Simulation summary

formula, symmetry, method, highest magnetic moment on any atom [Bohr magnetons], magnetic polarization J [T], modulus of the electron spin polarization P(E_F) [%], energy by which FM order is favored over the best competing order [meV per magnetic atom]
lanthanum manganese rhodium germanide (LaMnRhGe2), I-4m2, r²SCAN, 3.63, 0.00, 0.0, -74